DFT results

r²SCAN on r²SCAN+rVV10 geometries run on (101) face of alpha-cristobalite SiO2 carrying 4.9 hydroxyls per square nanometre as single silanols, Te atom (in C3H9ClSbSiTe; bonded to Si and Sb) of the adsorbed product of the step O-SbCl2* + Te(SiMe3)2 → O-SbCl(Te(SiMe3))* + SiMe3Cl (earlier: SbCl3 binds at O-H and loses Cl as HCl), surface concentration Γ = 0.61 nm⁻² (remark: the product may have lower forms; less sure, as electrons probably drifted into a level that the hole pulls down) finished: Bader charge on core-ionised Te, counting the hole's positive charge = -0.42 e, core-hole-induced increase in the adsorbate's Bader electron count (overestimates CT) = 0.15